Formula & Symmetry & Functional & Shear modulus (Hill average) [GPa] & Young's modulus (Hill average) [GPa] & Elastic constant C11 [GPa] & Elastic constant C12 [GPa] & Elastic constant C13 [GPa] & Elastic constant C33 [GPa] \\
\hline
TlYTe2 & R-3m & PET-OMAD-S (machine-learned potential) & 20.24 & 50.98 & 62.15 & 17.93 & 25.94 & 53.87 \\